{"compound": "β-Si₃N₄(0001) with respective OH and NH surface densities of 6.0 and 6.0 nm⁻²", "system": "reaction O-H* + Si2Cl6 → O-Si(SiCl3)Cl2* + HCl (first ligand exchange; SiCl3 = trichlorosilyl), periodic cell with a 1.50 nm² cross section", "method": "r2SCAN+rVV10", "new Si-O bond length in the product [Å]": 1.62}
{"compound": "hydrogen-terminated silicon (111) with one Si-H bond per top-layer atom", "system": "etch step (*Si)3Si(OCH3) + H2O(g) → (*Si)2Si(OCH3)(OH) + *SiH (H2O breaking the Si-Si back bond), periodic slab with a lateral area of 1.15 nm²", "method": "r2SCAN+rVV10", "new Si-O bond length in the product [Å]": 1.67, "new Si-H bond length in the product [Å]": 1.50}
{"compound": "H/Si₀.₅Ge₀.₅(100)-(2×1) at a coverage of one H on each dimer atom", "system": "etch step (*GeH)(*Si)2SiH + H2O2(g) → (*GeH)(*Si)SiH(OH) + *Si(OH) (H2O2 breaking the Si-Si back bond), reactant geometry at Si: r(Si–H) = 1.49, r(Si–Si) = 2.35 and 2.36, r(Si–Ge) = 2.46 Å, scissile bond 2.36 Å, A_cell = 1.22 nm²", "method": "r2SCAN+rVV10", "remark": "one random arrangement of the alloy", "d(Si–O), shorter of the two new bonds, product [Å]": 1.68, "product Si-O bond length, longer of two newly formed bonds [Å]": 1.68}
{"compound": "hydroxylated bixbyite In₂O₃ (111) bearing 3.4 bridging OH/nm²", "system": "reaction O-H* + SiH2Cl2 → O-SiH2Cl* + HCl (first ligand exchange), periodic cell with a 1.78 nm² cross section", "method": "r2SCAN+rVV10", "remark": "other bonds change too", "new Si-O bond length in the product [Å]": 1.57}
{"compound": "α-cristobalite SiO₂(101) with a single-silanol density of 4.9 nm⁻²", "system": "reaction O-H* + Si3H8 → O-SiH2(SiH3)* + SiH4 (first ligand exchange), periodic cell with a 1.63 nm² cross section", "method": "r2SCAN+rVV10", "new Si-O bond length in the product [Å]": 1.65}